With r²SCAN, we obtain for the neutral point defect Va$_{\mathrm{Si}}$ in Co$_6$BSi$_2$ (P$\bar{6}$2m) (27 atoms per supercell) a density of states N(E) averaged over approximately E$_F$ ± 0.4 eV of 0.748 states/eV per atom, a spin polarization around the Fermi energy of -59.83 %, a net spin magnetisation per cell of 23.56 μ_B and a maximum site-projected spin moment of 1.589 μ_B. With GGA-PBEsol, we obtain for Ga substituting for Ag in phi-AgIn2 (I4/mcm) (1 in 8) a density of states N(E) averaged over approximately E$_F$ ± 0.4 eV of 0.363 states/eV per atom. Calculations on Sr3BiO6 (R-3) with DFT-LDA yield a density of states N(E) averaged over approximately E$_F$ ± 0.4 eV of 0.905 states/eV per atom. Calculations on Si substituting for Ge in orthorhombic Cu2GeSe3 (Imm2) (1 in 5) with HSE (remark: doubtful: the average over energy may be far from the value at the Fermi level itself, and can even change the other way) yield a density of states N(E) averaged over approximately E$_F$ ± 0.4 eV of 0.043 states/eV per atom. Calculations on the neutral point defect Ti$_{\mathrm{Ta}}$ in TiTaCo$_2$Al$_4$ (P4mm) (32 atoms per supercell) with HSE yield a density of states N(E) averaged over approximately E$_F$ ± 0.4 eV of 0.430 states/eV per atom. Calculations on a neutral Rh vacancy in V6RhPd (Pm-3) (32-atom cell) with r²SCAN yield a density of states N(E) averaged over approximately E$_F$ ± 0.4 eV of 1.132 states/eV per atom. With r2SCAN+D3(BJ), we obtain for the point defect Cd$_{\mathrm{Mg}}$ (next to 1 Ca and 11 Mg) in CaMg$_8$ (I4/mmm) (1 out of 24) a density of states N(E) averaged over approximately E$_F$ ± 0.4 eV of 0.438 states/eV per atom. With mBEEF, we obtain for the point defect Sb$_{\mathrm{Ge}}$ in Zr$_4$Ni$_7$Ge$_6$ (Im$\bar{3}$m) (1 out of 12) a density of states N(E) averaged over approximately E$_F$ ± 0.4 eV of 0.745 states/eV per atom. With GGA-PBEsol, we obtain for the neutral point defect Va$_{\mathrm{Zr}}$ in Zr$_2$Ru$_3$PdSi$_3$ (Amm2) (36 atoms per supercell) a density of states N(E) averaged over approximately E$_F$ ± 0.4 eV of 0.568 states/eV per atom. With GGA-PBEsol, we obtain for the neutral point defect Va$_{\mathrm{Si}}$ in vanadium disilicide (I4/mmm) (27 atoms per supercell) a density of states N(E) averaged over approximately E$_F$ ± 0.4 eV of 0.572 states/eV per atom. Calculations on Pd substituting for Ir (site 1 of 3) in Sr2MgIr4Sb3 (C222) (1 in 12) with r2SCAN+SOC yield a density of states N(E) averaged over approximately E$_F$ ± 0.4 eV of 0.510 states/eV per atom. With PBEsol+D3(BJ), we obtain for the point defect Se$_{\mathrm{P}}$ in B8 aluminum phosphide (1 out of 18) (remark: doubtful) a density of states N(E) averaged over approximately E$_F$ ± 0.4 eV of 0.097 states/eV per atom.